DFT results

PET-OMat-S (machine-learned potential) run on Nb2Se8TiV [C2/m, No. 12] finished: volume = 22 Å³ per atom